Calculated properties

Formula & Symmetry & Functional & Refractive index at 589 nm for light polarized along a & Refractive index at 589 nm for light polarized along b & Index of refraction along c at a wavelength of 589 nm \\
\hline
CaTl2Cl3F & Immm & r2SCAN+rVV10 shifted to the HSE06 gap & 1.95 & 1.96 & 1.97 \\